{"formula": "Al(C2H5)3* + TiCl4* ⟶ Al(C2H5)3Cl* + TiCl3* step at the Al-terminated γ-TiAl (110) slab", "xc": "rev-vdW-DF2", "remark": "this method puts whole depositions too far uphill", "ΔE_r (each adsorbed species calculated separately) [eV]": 0.49}
{"formula": "splitting of surface-bound MoH into adsorbed molybdenum and hydrogen atoms on Mo(321)", "xc": "r2SCAN+rVV10//rev-vdW-DF2", "remark": "this method puts whole depositions too far uphill", "ΔE_r (each adsorbed species calculated separately) [eV]": -0.07}